Simulation summary

Q: What does HISS give for InGa4As2Sb3 (space group Imm2) ((001) plane strained biaxially by +1%)?
A: The calculated energy gap is 0.81 eV.

Task: estimate the HSE06 result for silicon carbide (space group P-6m2) (uniaxial strain ε = -0.5% along [11-20]).
Answer: calculated energy gap 2.63 eV
In experiments on unstrained SiC (6H, P63mc), the band gap is 3.02 eV (0 K, indirect).

Task: estimate the LDA result for CdZn2S3 (space group Cc) (at 8 GPa).
Answer: calculated energy gap 2.16 eV

Task: estimate the HSE06 result for Ag3SbO4 (space group P-43n) (remark: doubtful).
Answer: calculated energy gap 0.70 eV

Q: What does PBEsol give for HgCd4Se2Te3 (space group R3m) (using the HgZn4Se2Te3 cell parameters) (remark: doubtful: the gap is so narrow that the bands may be crossed or inverted)?
A: The calculated energy gap is 0.10 eV.

Task: estimate the RS-DDH result for BaTiN2 (space group P4/nmm) (on the lattice of BaHfN2).
Answer: calculated energy gap 1.88 eV

Task: estimate the HSE06 result for Ba3SrBi2O (space group Immm).
Answer: calculated energy gap 0.94 eV

Task: estimate the HSE03+SOC result for Y2C (space group P-3m1).
Answer: calculated energy gap 0.00 eV
Experiment gives Y2C (R-3m) a band gap of 0 eV (metallic, no gap).

Q: What does HSE06 give for Cd3HgS2Se2 (space group R3m) ((10-10) plane strained biaxially by +3%)?
A: The calculated energy gap is 0.91 eV.

Task: estimate the HISS result for Mo3NbN4 (space group I4/mmm).
Answer: calculated energy gap 0.00 eV

Task: estimate the HSE06 result for Ni2AuZn (space group Cmmm).
Answer: calculated energy gap 0.00 eV

Task: estimate the HSE06 result for chalcopyrite BeSiAs2.
Answer: calculated energy gap 1.69 eV

Q: What does LDA give for 1T-germanium disulfide (space group P-3m1)?
A: The calculated energy gap is 0.45 eV.
As measured, GeS2 (amorphous) has an optical gap of 3.15 eV.

Task: estimate the evGW0@r2SCAN result for Na2Li2SSe (space group P4mm).
Answer: calculated energy gap 4.84 eV

Task: estimate the r2SCAN+D4 result for KLi2PS4 (space group I-42m) (using the KLi2AsS4 cell parameters).
Answer: calculated energy gap 2.87 eV

Task: estimate the r²SCAN result for A15 V3Pd (space group Pm-3n).
Answer: calculated energy gap 0.00 eV
Experiment gives it a band gap of 0 eV (A15, a metal, no gap).